Simulation summary

YCuO$_{3}$ (No. 62) by r²SCAN -> c$_{v}$ at 298 K 0.483 kJ/(kg K)
Na3GdBr6 (P21/c) by r²SCAN+rVV10 -> c$_{v}$ at 298 K 0.345 kJ/(kg K)
ordered SrTe$_{0.75}$Se$_{0.25}$ (No. 13) by r²SCAN+rVV10 -> c$_{v}$ at 298 K 0.240 kJ/(kg K)
MnGa$_{2}$Se$_{2}$S$_{2}$ (No. 1) by r²SCAN -> c$_{v}$ at 298 K 0.385 kJ/(kg K)
CdAs$_{2}$O$_{6}$ (No. 162) by r²SCAN -> c$_{v}$ at 298 K 0.434 kJ/(kg K)
Zn$_{3}$In$_{2}$Se$_{6}$ (No. 146) by r²SCAN+rVV10 -> c$_{v}$ at 298 K 0.291 kJ/(kg K)
Mn4OF6 (P42/nmc) by r²SCAN+U -> c$_{v}$ at 298 K 0.684 kJ/(kg K)
SrNi2O4 (P21/m) by r²SCAN+U -> c$_{v}$ at 298 K 0.498 kJ/(kg K)
Sr3NF3 (Pm-3m) by r²SCAN -> c$_{v}$ at 298 K 0.479 kJ/(kg K)
delafossite LuAgO$_{2}$ by r²SCAN -> c$_{v}$ at 298 K 0.264 kJ/(kg K)
BaSr3F8 (Pm-3m) by r²SCAN -> c$_{v}$ at 298 K 0.495 kJ/(kg K)
CoAuO$_{2}$ (No. 166) by r²SCAN+U -> c$_{v}$ at 298 K 0.253 kJ/(kg K)